DFT results

1. (010)-oriented InGa2AlP4 surface (Cm), 7.9 Å film: PBE surface formation energy 0.69 J/m²
2. HfZrO4 (P-4m2), neutral Hf vacancy, 24-atom cell: PBE net spin magnetization integrated over the cell 4 μB, max. atomic spin moment ms 0.766 μB
3. (010)-oriented M'-YTaO4 surface, 10.8 Å film: PBEsol ionisation energy 7.63 eV
4. Ba2LaTaO6 (C2/m), (010) surface, 9.1 Å film: PBEsol surface formation energy 1.19 J/m²
5. InN, C(N) center, 12.5% C: PBE (remark: doubtful) net spin magnetization integrated over the cell 0.274 μB, max. atomic spin moment ms 0.065 μB
6. SnGe3O8 (Pmmm): LDA (remark: doubtful: it includes the strain energy of another functional's geometry) heat of formation -1.98 eV per atom
7. W2GeSi3 (Fdd2), Sn(Si) center (next to 3 Ge, 2 Si and 5 W), 1 in 12: LDA DOS within ~0.4 eV of EF 0.175 states/eV per atom
8. In3GaN4 (P3m1), V(In)^0 center (site 1 of 3), 32-atom cell: HSE06 theoretical largest spacing between adjacent energy levels near the Fermi level 0.939 eV, theoretical HOMO-LUMO gap 0.939 eV, net spin magnetization integrated over the cell 3 μB, max. atomic spin moment ms 0.608 μB
9. (11-20)-oriented GaAl2P3 surface (P3m1), 3.9 Å film: PBE theoretical bandgap energy 2.09 eV
10. Sb2S3, nanosheet: HSE06@PBE EA 3.90 eV
11. HfZr3O8 (Amm2), N(O) center (site 2 of 6), 12.5% N: HSE06@PBE (remark: doubtful) theoretical largest spacing between adjacent energy levels near the Fermi level 2.136 eV
12. (110)-oriented Y2PtZn surface (P4/mmm), 7.5 Å film: PBE vacuum work function 3.38 eV